First-principles data

Compound, Space group, Method, Remark, Formation enthalpy [eV per atom]
InHOS, "P21/m, No. 11", r2SCAN meta-GGA, -, -1.1
BaVNiP2, "I-4m2, No. 119", DFT-LDA, doubtful: it includes the strain energy of another functional's geometry, -0.9
full-Heusler TiFe2Si, -, DFT-LDA, -, -0.9
TaNbAu8, Cmmm, r2SCAN meta-GGA, -, -0.1